compound, system, theory, remark, result
reaction of SiH₂I₂ with N₂H₄ to form SiHI₂NHNH₂ and H₂ in the gas phase, -, transition-state theory with Eckart tunneling on CCSD(T)//ωB97X-D3(BJ), "the same calculation in ωB97M-V missed its lab check on rates; its basis overbinds saddles with such heavy atoms, so the barrier is probably too low", log10 of the high-pressure-limit rate constant (cm³ molecule⁻¹ s⁻¹) at 100 °C -32.5; log10 of the high-pressure-limit rate constant (cm³ molecule⁻¹ s⁻¹) at 200 °C -28.9; log10 of the high-pressure-limit rate constant (cm³ molecule⁻¹ s⁻¹) at 300 °C -26.4; log10 of the high-pressure-limit rate constant (cm³ molecule⁻¹ s⁻¹) at 400 °C -24.5
gas-phase protolysis MoO2Cl2 + (CH3)3CNH2 → MoO2((CH3)3CNH)Cl + HCl, -, transition-state theory with Eckart tunneling on PW6B95-D3(BJ)//ωB97X-D3(BJ), the same calculation in ωB97M-V missed its lab check on rates, log10 of the high-pressure-limit rate constant (cm³ molecule⁻¹ s⁻¹) at 100 °C -20.9; log10 of the high-pressure-limit rate constant (cm³ molecule⁻¹ s⁻¹) at 200 °C -19.8; log10 of the high-pressure-limit rate constant (cm³ molecule⁻¹ s⁻¹) at 300 °C -19.0; log10 of the high-pressure-limit rate constant (cm³ molecule⁻¹ s⁻¹) at 400 °C -18.4
gas-phase abstraction Ru(PhEt)(chd) + H → Ru(cyclo[C(CH2CH2)CHCHCHCHCH])(chd) + H2, "PhEt: ethylbenzene, chd: 1,3-cyclohexadiene", transition-state theory with Eckart tunneling on r2SCAN-D4//ωB97X-D3(BJ), not checked against measurements, log10 of the high-pressure-limit rate constant (cm³ molecule⁻¹ s⁻¹) at 100 °C -12.2; log10 of the high-pressure-limit rate constant (cm³ molecule⁻¹ s⁻¹) at 200 °C -11.9; log10 of the high-pressure-limit rate constant (cm³ molecule⁻¹ s⁻¹) at 300 °C -11.7; log10 of the high-pressure-limit rate constant (cm³ molecule⁻¹ s⁻¹) at 400 °C -11.5
gas-phase abstraction Pt(CH3)2(cod) + H → Pt(cyclo[CH2CH2CHCHCH2CHCHCH])(CH3)2 + H2, "cod: 1,5-cyclooctadiene", transition-state theory with Eckart tunneling on ωB97M-V//ωB97X-D3(BJ), not checked against measurements, log10 of the high-pressure-limit rate constant (cm³ molecule⁻¹ s⁻¹) at 100 °C -13.1; log10 of the high-pressure-limit rate constant (cm³ molecule⁻¹ s⁻¹) at 200 °C -12.6; log10 of the high-pressure-limit rate constant (cm³ molecule⁻¹ s⁻¹) at 300 °C -12.2; log10 of the high-pressure-limit rate constant (cm³ molecule⁻¹ s⁻¹) at 400 °C -11.9
the gas-phase oxidative addition W(CO)5 + CH4 → WH(CH3)(CO)5, -, transition-state theory with Eckart tunneling on PW6B95-D3(BJ)//ωB97X-D3(BJ), the same calculation in ωB97M-V missed its lab check on rates; may be far slower at low pressure, log10 of the high-pressure-limit rate constant (cm³ molecule⁻¹ s⁻¹) at 100 °C -24.4; log10 of the high-pressure-limit rate constant (cm³ molecule⁻¹ s⁻¹) at 200 °C -21.8; log10 of the high-pressure-limit rate constant (cm³ molecule⁻¹ s⁻¹) at 300 °C -20.1; log10 of the high-pressure-limit rate constant (cm³ molecule⁻¹ s⁻¹) at 400 °C -18.8
the gas-phase reaction Hf(CH3O)3Cp + C6H5OH → Hf(OC6H5)(CH3O)3 + CpH, "second reactant: a molecular model of a phenolic hydroxyl; surface modeled: an oxidised carbon mask, or a resist", transition-state theory with Eckart tunneling on PW6B95-D3(BJ)//ωB97X-D3(BJ), "not checked against measurements; part of the path wasn't followed, so the barrier may be higher", log10 of the high-pressure-limit rate constant (cm³ molecule⁻¹ s⁻¹) at 100 °C -24.3; log10 of the high-pressure-limit rate constant (cm³ molecule⁻¹ s⁻¹) at 200 °C -22.7; log10 of the high-pressure-limit rate constant (cm³ molecule⁻¹ s⁻¹) at 300 °C -21.6; log10 of the high-pressure-limit rate constant (cm³ molecule⁻¹ s⁻¹) at 400 °C -20.7
gas-phase protolysis Ir(EtCp)(cod) + HCl → Ir(cod)Cl + EtCpH, "EtCpH: 1-ethylcyclopentadiene, cod: 1,5-cyclooctadiene", transition-state theory with Eckart tunneling on PW6B95-D3(BJ)//ωB97X-D3(BJ), the same calculation in ωB97M-V missed its lab check on rates, log10 of the high-pressure-limit rate constant (cm³ molecule⁻¹ s⁻¹) at 100 °C -26.7; log10 of the high-pressure-limit rate constant (cm³ molecule⁻¹ s⁻¹) at 200 °C -23.9; log10 of the high-pressure-limit rate constant (cm³ molecule⁻¹ s⁻¹) at 300 °C -22.1; log10 of the high-pressure-limit rate constant (cm³ molecule⁻¹ s⁻¹) at 400 °C -20.8
the gas-phase oxidative addition RhCl(CO)2 + H2O → RhH(OH)Cl(CO)2, -, transition-state theory with Eckart tunneling on CCSD(T)//ωB97X-D3(BJ), "the same calculation in ωB97M-V missed its lab check on rates; may be far slower at low pressure; its basis overbinds saddles with such heavy atoms, so the barrier is probably too low", log10 of the high-pressure-limit rate constant (cm³ molecule⁻¹ s⁻¹) at 100 °C -23.4; log10 of the high-pressure-limit rate constant (cm³ molecule⁻¹ s⁻¹) at 200 °C -21.4; log10 of the high-pressure-limit rate constant (cm³ molecule⁻¹ s⁻¹) at 300 °C -20.0; log10 of the high-pressure-limit rate constant (cm³ molecule⁻¹ s⁻¹) at 400 °C -19.0
gas-phase reaction Si(OCH3)3(CH2CH2CH3) + Si(OH)(NH2)3 → Si(NH2)3(OSi(OCH3)2(CH2CH2CH3)) + CH3OH, second reactant: a molecular model of a silanol on nitride; surface modeled: silicon nitride, transition-state theory with Eckart tunneling on ωB97M-V//ωB97X-D3(BJ), not checked against measurements, log10 of the high-pressure-limit rate constant (cm³ molecule⁻¹ s⁻¹) at 100 °C -27.7; log10 of the high-pressure-limit rate constant (cm³ molecule⁻¹ s⁻¹) at 200 °C -25.6; log10 of the high-pressure-limit rate constant (cm³ molecule⁻¹ s⁻¹) at 300 °C -24.2; log10 of the high-pressure-limit rate constant (cm³ molecule⁻¹ s⁻¹) at 400 °C -23.1
ligand redistribution AlH(CH₃)₂(g) + SiH₂Cl₂(g) → Al(CH₃)₂Cl(g) + SiH₃Cl(g), -, transition-state theory with Eckart tunneling on PW6B95-D3(BJ)//ωB97X-D3(BJ), "not checked against measurements; overstated, as the saddle lies below the reactants", log10 of the high-pressure-limit rate constant (cm³ molecule⁻¹ s⁻¹) at 100 °C -13.1; log10 of the high-pressure-limit rate constant (cm³ molecule⁻¹ s⁻¹) at 200 °C -13.4; log10 of the high-pressure-limit rate constant (cm³ molecule⁻¹ s⁻¹) at 300 °C -13.6; log10 of the high-pressure-limit rate constant (cm³ molecule⁻¹ s⁻¹) at 400 °C -13.7
gas-phase reaction Hf(CH3)2Cp2 + SiH3OH → Hf(OSiH3)(CH3)2Cp + CpH, "second reactant: a molecular model of a lone silanol, in its smallest model; surface modeled: silica", transition-state theory with Eckart tunneling on ωB97M-V//ωB97X-D3(BJ), "not checked against measurements; part of the path wasn't followed, so the barrier may be higher", log10 of the high-pressure-limit rate constant (cm³ molecule⁻¹ s⁻¹) at 100 °C -24.6; log10 of the high-pressure-limit rate constant (cm³ molecule⁻¹ s⁻¹) at 200 °C -22.7; log10 of the high-pressure-limit rate constant (cm³ molecule⁻¹ s⁻¹) at 300 °C -21.4; log10 of the high-pressure-limit rate constant (cm³ molecule⁻¹ s⁻¹) at 400 °C -20.4
the gas-phase oxidative addition Ru(Me-amd)2(CO) + H2O → RuH(Me-amd)2(OH)(CO), "Me-amd: N,N'-dimethylacetamidinate", transition-state theory with Eckart tunneling on PW6B95-D3(BJ)//ωB97X-D3(BJ), "the same calculation in ωB97M-V missed its lab check on rates; part of the path wasn't followed, so the barrier may be higher; may be far slower at low pressure", log10 of the high-pressure-limit rate constant (cm³ molecule⁻¹ s⁻¹) at 100 °C -27.6; log10 of the high-pressure-limit rate constant (cm³ molecule⁻¹ s⁻¹) at 200 °C -24.7; log10 of the high-pressure-limit rate constant (cm³ molecule⁻¹ s⁻¹) at 300 °C -22.8; log10 of the high-pressure-limit rate constant (cm³ molecule⁻¹ s⁻¹) at 400 °C -21.3
gas-phase silylation Cu(P(CH3)3)Cp + SiH4 → Cu(P(CH3)3)(SiH3) + CpH, -, transition-state theory with Eckart tunneling on PBE0-D3(BJ)//ωB97X-D3(BJ), not checked against measurements, log10 of the high-pressure-limit rate constant (cm³ molecule⁻¹ s⁻¹) at 100 °C -26.3; log10 of the high-pressure-limit rate constant (cm³ molecule⁻¹ s⁻¹) at 200 °C -23.6; log10 of the high-pressure-limit rate constant (cm³ molecule⁻¹ s⁻¹) at 300 °C -21.8; log10 of the high-pressure-limit rate constant (cm³ molecule⁻¹ s⁻¹) at 400 °C -20.5
gas-phase abstraction Ir(acac)(CO)2 + Cl → Ir(CH3C(O)CHC(CH2)O)(CO)2 + HCl, acac: acetylacetonate, transition-state theory with Eckart tunneling on ωB97M-V//ωB97X-D3(BJ), not checked against measurements; the pair may be trapped as a complex, log10 of the high-pressure-limit rate constant (cm³ molecule⁻¹ s⁻¹) at 100 °C -11.4; log10 of the high-pressure-limit rate constant (cm³ molecule⁻¹ s⁻¹) at 200 °C -11.4; log10 of the high-pressure-limit rate constant (cm³ molecule⁻¹ s⁻¹) at 300 °C -11.4; log10 of the high-pressure-limit rate constant (cm³ molecule⁻¹ s⁻¹) at 400 °C -11.4
the gas-phase ligand exchange MoOF4 + SiH2Cl2 → MoH(O)F3 + SiHCl2F, -, transition-state theory with Eckart tunneling on PW6B95-D3(BJ)//ωB97X-D3(BJ), not checked against measurements, log10 of the high-pressure-limit rate constant (cm³ molecule⁻¹ s⁻¹) at 100 °C -24.5; log10 of the high-pressure-limit rate constant (cm³ molecule⁻¹ s⁻¹) at 200 °C -22.4; log10 of the high-pressure-limit rate constant (cm³ molecule⁻¹ s⁻¹) at 300 °C -21.1; log10 of the high-pressure-limit rate constant (cm³ molecule⁻¹ s⁻¹) at 400 °C -20.1
"TaF₅ + SiH₄ → Ta(SiH₃)F₄ + HF (silylation, gas phase)", -, transition-state theory with Eckart tunneling on PW6B95-D3(BJ)//ωB97X-D3(BJ), not checked against measurements, log10 of the high-pressure-limit rate constant (cm³ molecule⁻¹ s⁻¹) at 100 °C -37.9; log10 of the high-pressure-limit rate constant (cm³ molecule⁻¹ s⁻¹) at 200 °C -32.4; log10 of the high-pressure-limit rate constant (cm³ molecule⁻¹ s⁻¹) at 300 °C -28.8; log10 of the high-pressure-limit rate constant (cm³ molecule⁻¹ s⁻¹) at 400 °C -26.3
addition OsO₄(g) + NH₃(g) → OsO₃(NH₂)(OH)(g), -, transition-state theory with Eckart tunneling on PBE0-D3(BJ)//ωB97X-D3(BJ), not checked against measurements; may be far slower at low pressure, log10 of the high-pressure-limit rate constant (cm³ molecule⁻¹ s⁻¹) at 100 °C -29.3; log10 of the high-pressure-limit rate constant (cm³ molecule⁻¹ s⁻¹) at 200 °C -25.9; log10 of the high-pressure-limit rate constant (cm³ molecule⁻¹ s⁻¹) at 300 °C -23.6; log10 of the high-pressure-limit rate constant (cm³ molecule⁻¹ s⁻¹) at 400 °C -21.9
the gas-phase ligand exchange Cu(dmap)2 + BH3 → CuH(dmap) + BH2OCH(CH2N(CH3)2)(CH3), dmap: 1-dimethylamino-2-propoxide, transition-state theory with Eckart tunneling on PBE0-D3(BJ)//ωB97X-D3(BJ), "not checked against measurements; in ωB97M-V at 300 °C it's limited by collisions, so only an upper bound; overstated, as the saddle lies below the reactants", log10 of the high-pressure-limit rate constant (cm³ molecule⁻¹ s⁻¹) at 100 °C -9.2; log10 of the high-pressure-limit rate constant (cm³ molecule⁻¹ s⁻¹) at 200 °C -9.2; log10 of the high-pressure-limit rate constant (cm³ molecule⁻¹ s⁻¹) at 300 °C -9.1; log10 of the high-pressure-limit rate constant (cm³ molecule⁻¹ s⁻¹) at 400 °C -9.1
the gas-phase oxidative addition MoCp(CO)(NO) + SiH2Cl2 → Mo(SiH2Cl)CpCl(CO)(NO), -, transition-state theory with Eckart tunneling on PW6B95-D3(BJ)//ωB97X-D3(BJ) (ωB97X-V for some structures), "the same calculation in ωB97M-V missed its lab check on rates; overstated, as the saddle lies below the reactants; may be far slower at low pressure", log10 of the high-pressure-limit rate constant (cm³ molecule⁻¹ s⁻¹) at 100 °C -9.6; log10 of the high-pressure-limit rate constant (cm³ molecule⁻¹ s⁻¹) at 200 °C -9.6; log10 of the high-pressure-limit rate constant (cm³ molecule⁻¹ s⁻¹) at 300 °C -10.2; log10 of the high-pressure-limit rate constant (cm³ molecule⁻¹ s⁻¹) at 400 °C -11.0
gas-phase oxidative addition Ir(MeCp) + CH4 → IrH(MeCp)(CH3), -, transition-state theory with Eckart tunneling on r2SCAN-D4//ωB97X-D3(BJ), "the same calculation in ωB97M-V missed its lab check on rates; a lower saddle may exist; one step's saddle wasn't found in DFT; needs a change of spin, so may be far slower; overstated, as the saddle lies below the reactants; may be far slower at low pressure; strong spin-orbit coupling is left out", "log₁₀ k∞ at 100 °C (singlet PES, k∞ in cm³ molec⁻¹ s⁻¹) -9.4; log₁₀ k∞ at 200 °C (singlet PES, k∞ in cm³ molec⁻¹ s⁻¹) -9.8; log₁₀ k∞ at 300 °C (singlet PES, k∞ in cm³ molec⁻¹ s⁻¹) -10.3; log₁₀ k∞ at 400 °C (singlet PES, k∞ in cm³ molec⁻¹ s⁻¹) -10.7"
gas-phase ligand exchange Cu(iPr-amd) + Al(CH3)2Cl → CuCl + Al(iPr-amd)(CH3)2, "iPr-amd: N,N'-diisopropylacetamidinate", transition-state theory with Eckart tunneling on PBE0-D3(BJ)//ωB97X-D3(BJ), "not checked against measurements; in ωB97M-V at 300 °C it's limited by collisions, so only an upper bound; overstated, as the saddle lies below the reactants; the pair may be trapped as a complex", log10 of the high-pressure-limit rate constant (cm³ molecule⁻¹ s⁻¹) at 100 °C -9.6; log10 of the high-pressure-limit rate constant (cm³ molecule⁻¹ s⁻¹) at 200 °C -9.5; log10 of the high-pressure-limit rate constant (cm³ molecule⁻¹ s⁻¹) at 300 °C -9.5; log10 of the high-pressure-limit rate constant (cm³ molecule⁻¹ s⁻¹) at 400 °C -9.4
gas-phase abstraction Ni(acac)2 + CH3 → Ni(CH3C(O)CHC(CH2)O)(acac) + CH4, acac: acetylacetonate, transition-state theory with Eckart tunneling on PW6B95-D3(BJ)//ωB97X-D3(BJ), not checked against measurements; a ground state's spin is unsure, log10 of the high-pressure-limit rate constant (cm³ molecule⁻¹ s⁻¹) at 100 °C -16.9; log10 of the high-pressure-limit rate constant (cm³ molecule⁻¹ s⁻¹) at 200 °C -16.3; log10 of the high-pressure-limit rate constant (cm³ molecule⁻¹ s⁻¹) at 300 °C -15.8; log10 of the high-pressure-limit rate constant (cm³ molecule⁻¹ s⁻¹) at 400 °C -15.4
the gas-phase protolysis NiCp2 + CH3OH → Ni(CH3O)Cp + CpH, -, transition-state theory with Eckart tunneling on r2SCAN-D4//ωB97X-D3(BJ), the same calculation in ωB97M-V missed its lab check on rates, log10 of the high-pressure-limit rate constant (cm³ molecule⁻¹ s⁻¹) at 100 °C -24.9; log10 of the high-pressure-limit rate constant (cm³ molecule⁻¹ s⁻¹) at 200 °C -22.5; log10 of the high-pressure-limit rate constant (cm³ molecule⁻¹ s⁻¹) at 300 °C -20.9; log10 of the high-pressure-limit rate constant (cm³ molecule⁻¹ s⁻¹) at 400 °C -19.8
gas-phase reaction RuO4 + Si(OH)(NH2)3 → RuO3(OSi(NH2)3)(OH), second reactant: a molecular model of a silanol on nitride; surface modeled: silicon nitride, transition-state theory with Eckart tunneling on ωB97M-V//ωB97X-D3(BJ), not checked against measurements, log10 of the high-pressure-limit rate constant (cm³ molecule⁻¹ s⁻¹) at 100 °C -31.3; log10 of the high-pressure-limit rate constant (cm³ molecule⁻¹ s⁻¹) at 200 °C -27.9; log10 of the high-pressure-limit rate constant (cm³ molecule⁻¹ s⁻¹) at 300 °C -25.7; log10 of the high-pressure-limit rate constant (cm³ molecule⁻¹ s⁻¹) at 400 °C -24.1
vapor-phase oxidative addition (OA) step PtCl₂(CO)₂ + SiH₂Cl₂ → PtH(SiHCl₂)Cl₂(CO)₂, -, transition-state theory with Eckart tunneling on r2SCAN-D4//ωB97X-D3(BJ), the same calculation in ωB97M-V missed its lab check on rates; may be far slower at low pressure, log10 of the high-pressure-limit rate constant (cm³ molecule⁻¹ s⁻¹) at 100 °C -29.3; log10 of the high-pressure-limit rate constant (cm³ molecule⁻¹ s⁻¹) at 200 °C -26.2; log10 of the high-pressure-limit rate constant (cm³ molecule⁻¹ s⁻¹) at 300 °C -24.2; log10 of the high-pressure-limit rate constant (cm³ molecule⁻¹ s⁻¹) at 400 °C -22.7
homogeneous gas reaction of MoO₂I₂ with CO yielding MoOI₂ and CO₂ by transfer of an oxygen atom, -, transition-state theory with Eckart tunneling on PBE0-D3(BJ)//ωB97X-D3(BJ), "the same calculation in ωB97M-V missed its lab check on rates; needs a change of spin, so may be far slower", "log₁₀ k∞ at 100 °C (singlet PES, k∞ in cm³ molec⁻¹ s⁻¹) -27.2; log₁₀ k∞ at 200 °C (singlet PES, k∞ in cm³ molec⁻¹ s⁻¹) -24.3; log₁₀ k∞ at 300 °C (singlet PES, k∞ in cm³ molec⁻¹ s⁻¹) -22.5; log₁₀ k∞ at 400 °C (singlet PES, k∞ in cm³ molec⁻¹ s⁻¹) -21.1"
the gas-phase reaction MoOCl4 + HOSiH2OSiH2OH → MoO(OSiH2OSiH2OH)Cl3 + HCl, path: proton relay through the neighboring OH; second reactant: a molecular model of a pair of neighbouring silanols; surface modeled: silica, transition-state theory with Eckart tunneling on r2SCAN-D4//ωB97X-D3(BJ), not checked against measurements; the direct proton transfer may be lower, log10 of the high-pressure-limit rate constant (cm³ molecule⁻¹ s⁻¹) at 100 °C -16.9; log10 of the high-pressure-limit rate constant (cm³ molecule⁻¹ s⁻¹) at 200 °C -16.9; log10 of the high-pressure-limit rate constant (cm³ molecule⁻¹ s⁻¹) at 300 °C -16.9; log10 of the high-pressure-limit rate constant (cm³ molecule⁻¹ s⁻¹) at 400 °C -16.9
gas-phase abstraction Pt(MeCp)(CH3)3 + NH2 → Pt(cyclo[C(CH2)CHCHCHCH])(CH3)3 + NH3, -, transition-state theory with Eckart tunneling on PW6B95-D3(BJ)//ωB97X-D3(BJ), not checked against measurements, log10 of the high-pressure-limit rate constant (cm³ molecule⁻¹ s⁻¹) at 100 °C -15.4; log10 of the high-pressure-limit rate constant (cm³ molecule⁻¹ s⁻¹) at 200 °C -15.1; log10 of the high-pressure-limit rate constant (cm³ molecule⁻¹ s⁻¹) at 300 °C -14.9; log10 of the high-pressure-limit rate constant (cm³ molecule⁻¹ s⁻¹) at 400 °C -14.6
the gas-phase ligand exchange MoO2F2 + AlH(CH3)2 → MoH(O)2F + Al(CH3)2F, -, transition-state theory with Eckart tunneling on PW6B95-D3(BJ)//ωB97X-D3(BJ), "not checked against measurements; in ωB97M-V at 300 °C it's limited by collisions, so only an upper bound; overstated, as the saddle lies below the reactants", log10 of the high-pressure-limit rate constant (cm³ molecule⁻¹ s⁻¹) at 100 °C -9.5; log10 of the high-pressure-limit rate constant (cm³ molecule⁻¹ s⁻¹) at 200 °C -9.4; log10 of the high-pressure-limit rate constant (cm³ molecule⁻¹ s⁻¹) at 300 °C -9.4; log10 of the high-pressure-limit rate constant (cm³ molecule⁻¹ s⁻¹) at 400 °C -9.3
the gas-phase reaction HfCp2Cl2 + SiF(OH)(OSiH3)2 → Hf(OSiF(OSiH3)2)CpCl2 + CpH, second reactant: a molecular model of a silanol beside a fluoride; surface modeled: silica, transition-state theory with Eckart tunneling on r2SCAN-D4//ωB97X-D3(BJ), not checked against measurements, log10 of the high-pressure-limit rate constant (cm³ molecule⁻¹ s⁻¹) at 100 °C -21.6; log10 of the high-pressure-limit rate constant (cm³ molecule⁻¹ s⁻¹) at 200 °C -20.8; log10 of the high-pressure-limit rate constant (cm³ molecule⁻¹ s⁻¹) at 300 °C -20.2; log10 of the high-pressure-limit rate constant (cm³ molecule⁻¹ s⁻¹) at 400 °C -19.8
gas-phase reaction HfI4 + Si(NH2)4 → Hf(NH2)I3 + SiI(NH2)3, second reactant: a molecular model of an amino group; surface modeled: silicon nitride, transition-state theory with Eckart tunneling on PW6B95-D3(BJ)//ωB97X-D3(BJ), "not checked against measurements; the pair has a much lower bound form, so the molecule may stay on the site instead; another of the model's groups binds in the highest saddle, which may lie too low; overstated, as the saddle lies below the reactants; the pair may be trapped as a complex", log10 of the high-pressure-limit rate constant (cm³ molecule⁻¹ s⁻¹) at 100 °C -11.9; log10 of the high-pressure-limit rate constant (cm³ molecule⁻¹ s⁻¹) at 200 °C -10.8; log10 of the high-pressure-limit rate constant (cm³ molecule⁻¹ s⁻¹) at 300 °C -11.3; log10 of the high-pressure-limit rate constant (cm³ molecule⁻¹ s⁻¹) at 400 °C -12.0
ligand redistribution TiF₄(g) + BCl₃(g) → TiClF₃(g) + BCl₂F(g), -, transition-state theory with Eckart tunneling on r2SCAN-D4//ωB97X-D3(BJ), "not checked against measurements; part of the path wasn't followed, so the barrier may be higher", log10 of the high-pressure-limit rate constant (cm³ molecule⁻¹ s⁻¹) at 100 °C -16.0; log10 of the high-pressure-limit rate constant (cm³ molecule⁻¹ s⁻¹) at 200 °C -15.5; log10 of the high-pressure-limit rate constant (cm³ molecule⁻¹ s⁻¹) at 300 °C -15.1; log10 of the high-pressure-limit rate constant (cm³ molecule⁻¹ s⁻¹) at 400 °C -14.8